When Bi2NiPtO6 (space group R3) is calculated with r²SCAN+U and HSE06, the largest shear thickness coupling k2 is 9.9 %, the largest clamped film e31f is 2.00 C/m² and the largest harvesting figure is 10.9 GPa.
We ran DFT (r2SCAN) on SrCa3Hf4O12 (space group Pm) and found that its largest shear thickness coupling k2 is 0.2 %, its largest clamped film e31f is 0.30 C/m² and its largest harvesting figure is 0.36 GPa.
When Sm3Sb5O12 (space group I-43m) is calculated with DFT (r2SCAN), the largest shear thickness coupling k2 is 1.1 %, the largest clamped film e31f is 0.31 C/m² and the largest harvesting figure is 0.58 GPa.
When WFeZn2O6 (space group P1) is calculated with r²SCAN+U and HSE06, the largest shear thickness coupling k2 is 5.8 %, the largest clamped film e31f is 1.26 C/m² and the largest harvesting figure is 4.8 GPa.
We ran r²SCAN+U and HSE06 on Bi2FeTiO6 (space group P1) and found that its largest shear thickness coupling k2 is 52.0 %, its largest clamped film e31f is 5.66 C/m² and its largest harvesting figure is 52.3 GPa.
We ran r²SCAN+rVV10 and r²SCAN on Ag2CdI4 (space group I-42m) and found that its largest shear thickness coupling k2 is 10.4 %, its largest clamped film e31f is 0.25 C/m² and its largest harvesting figure is 1.0 GPa.
When Ga3AlN4 (space group Cm) is calculated with DFT (r2SCAN), the largest shear thickness coupling k2 is 2.6 %, the largest clamped film e31f is 0.68 C/m² and the largest harvesting figure is 5.0 GPa.
We ran DFT (r2SCAN) on CuPt-ordered In0.5Ga0.5P and found that its largest shear thickness coupling k2 is 0.1 %, its largest clamped film e31f is 0.11 C/m² and its largest harvesting figure is 0.1 GPa.
We ran DFT (r2SCAN) on HfRhBi (space group F-43m) and found that its largest shear thickness coupling k2 is 1.2 %, its largest clamped film e31f is 0.46 C/m² and its largest harvesting figure is 0.97 GPa.
We ran DFT (r2SCAN) on Lu3Y13O24 (space group P1) and found that its largest shear thickness coupling k2 is 0.0 %, its largest clamped film e31f is 0.02 C/m² and its largest harvesting figure is 0 GPa.
When Cu2InAlTe4 (space group I-4) is calculated with r²SCAN+rVV10 and r²SCAN, the largest shear thickness coupling k2 is 0.0 %, the largest clamped film e31f is 0.05 C/m² and the largest harvesting figure is 0 GPa.
We ran r²SCAN+rVV10 and r²SCAN on ordered Mg0.5Cd0.5Se0.5S0.5 (space group P3m1) and found that its largest shear thickness coupling k2 is 6.1 %, its largest clamped film e31f is 0.43 C/m² and its largest harvesting figure is 2.6 GPa.
When MgAg2GeTe4 (space group I-42m) is calculated with r²SCAN+rVV10 and r²SCAN, the largest shear thickness coupling k2 is 0.3 %, the largest clamped film e31f is 0.08 C/m² and the largest harvesting figure is 0.1 GPa.
We ran DFT (r2SCAN) on VMgAgO4 (space group I-4) and found that its largest shear thickness coupling k2 is 5.0 %, its largest clamped film e31f is 0.33 C/m² and its largest harvesting figure is 1.7 GPa.
When Si (silicon) (space group I-43m) is calculated with DFT (r2SCAN), the largest shear thickness coupling k2 is 0.0 %, the largest clamped film e31f is 0.00 C/m² and the largest harvesting figure is 0 GPa.
We ran DFT (r2SCAN) on ZnCa2As2 (space group Cmc2_1) and found that its largest shear thickness coupling k2 is 11.8 %, its largest clamped film e31f is 1.06 C/m² and its largest harvesting figure is 7.1 GPa.